Simulation summary

DFT-r2SCAN gives YNpIr3In (space group P-3m1, trigonal) an energy advantage of parallel spin alignment over the best alternative arrangement of -22 meV per magnetic atom.